When LiMnSb in F-43m is calculated with DFT (r2SCAN), the calculated least direct gap is 1.12 eV.
When CuMoO$_4$ (copper molybdate) in #84 is calculated with hybrid DFT (HSE06), the calculated least direct gap is 3.80 eV.
We ran hybrid DFT (HSE06) on Br1 Ca1 H1 S1 in #186 and found that its calculated least direct gap is 5.34 eV.
We ran hybrid DFT (HSE06) on Rb4TeBr2 in R-3m and found that its calculated least direct gap is 2.96 eV.
When Be1 H7 La1 Mg1 in #76 is calculated with hybrid DFT (HSE06), the calculated least direct gap is 3.97 eV.
We ran hybrid DFT (HSE06) on scheelite-type NaTcO4 in I41/a and found that its calculated least direct gap is 4.21 eV.
We ran HSEsol on Cs1 O3 Ti1 Tl1 in #11 and found that its calculated least direct gap is 4.01 eV and its density is 6.11 g/cm³.
We ran hybrid DFT (HSE06) on Br6 Hf2 Po1 in #12 and found that its calculated least direct gap is 1.83 eV.
When Co1 I6 in #86 is calculated with r2SCAN+U, the calculated least direct gap is 1.97 eV.
We ran DFT (PBE) on Au1 Cs2 Sb1 in #63 and found that its calculated least direct gap is 1.13 eV.
When Na1 Pb2 Rb1 Se3 in #2 is calculated with DFT (r2SCAN), the calculated least direct gap is 1.66 eV.
We ran hybrid DFT (HSE06) on spinel-type beryllium phosphorus nitride and found that its calculated least direct gap is 5.20 eV.
When Na2AgSbBr6 in C2/m is calculated with hybrid DFT (HSE06), the calculated least direct gap is 3.40 eV.
When Cu4 Se5 W1 in #82 is calculated with hybrid DFT (HSE06), the calculated least direct gap is 1.89 eV.
When SOCl2 in P21/c is calculated with hybrid DFT (HSE06), the calculated least direct gap is 4.88 eV.
When Al1 Ca2 Nb1 O6 in #14 is calculated with DFT (PBE), the calculated least direct gap is 3.62 eV.
We ran r2SCAN+rVV10 on Cs1 Sb1 Te2 in #166 and found that its calculated least direct gap is 1.41 eV.
When Cd1 F4 Pb1 in #123 is calculated with hybrid DFT (HSE06), the calculated least direct gap is 5.25 eV.
We ran r2SCAN+rVV10 on C1 Gd2 I2 in #164 and found that its calculated least direct gap is 0.74 eV.
When K4 S4 Ti1 in #114 (spin-paired calculation) is calculated with DFT (PBE), the calculated least direct gap is 2.52 eV.
When Au1 Li1 S1 in #70 is calculated with DFT (r2SCAN), the calculated least direct gap is 1.79 eV.
We ran DFT (r2SCAN) on Mg1 O3 V1 in #8 and found that its calculated least direct gap is 0.28 eV.
When Cd1 O2 Rb2 in #72 is calculated with hybrid DFT (HSE06), the calculated least direct gap is 2.67 eV.
When S3 Sc1 Y1 in #70 is calculated with hybrid DFT (HSE06), the calculated least direct gap is 2.40 eV.